DFT results

formula & system & theory & result \\
\hline
clean Al(100) + 3.1 Cl/nm² & recoil ejection of AlCl from the surface, kick along the outward normal to the group fragment of 1 Al and 1 Cl as a whole with ligands that it shared with its neighbours, which has 6 Al-Al and 1 Cl-Al bonds to the surface and whose Al lies 3.98 Å below the highest atom, 1.27 nm² cell at 0 K, one trajectory after a recoil of 4.351 eV & r2SCAN molecular dynamics & magnetic moment within the fragment of 1 Al and 1 Cl's atomic spheres (at 159.24 fs) 0.00 μB; magnetic moment within the fragment of 1 Al and 1 Cl's atomic spheres (at 202.1 fs) 0.00 μB; magnetic moment within the fragment of 1 Al and 1 Cl's atomic spheres (at 252.74 fs) 0.00 μB; magnetic moment within the fragment of 1 Al and 1 Cl's atomic spheres (at 307.28 fs) 0.00 μB; magnetic moment within the fragment of 1 Al and 1 Cl's atomic spheres (at 357.93 fs) 0.00 μB \\
α-Al$_{2}$O$_{3}$(0001), clean to start with, with oxygen replaced by 2 chlorine atoms at 2.9 per nm² & recoil ejection of AlCl from the surface, kick along the outward normal to the group fragment of 1 Al and 1 Cl as a whole with ligands that it shared with its neighbours, which has 3 Al-O and 1 Cl-Al bonds to the surface and whose Al lies 2.31 Å below the highest atom, 1.37 nm² cell at 0 K, one trajectory after a recoil of 22.56 eV & r2SCAN molecular dynamics & magnetic moment within the fragment of 1 Al and 1 Cl's atomic spheres (at 60.58 fs) 0.42 μB; magnetic moment within the fragment of 1 Al and 1 Cl's atomic spheres (at 72.69 fs) 0.41 μB; magnetic moment within the fragment of 1 Al and 1 Cl's atomic spheres (at 85.25 fs) 0.37 μB; magnetic moment within the fragment of 1 Al and 1 Cl's atomic spheres (at 96.45 fs) 0.34 μB \\